First-principles data

monoclinic LaScPt₂Ge₂ in C2/m by DFT (PBEsol) → density of states within about 0.4 eV of the Fermi energy 0.443 states/eV per atom